{"formula": "tetragonal Co4 Ge6 Mn1", "sg": "I-42m", "xc": "r2SCAN", "shear modulus μ [GPa]": 73, "E-modulus [GPa]": 187}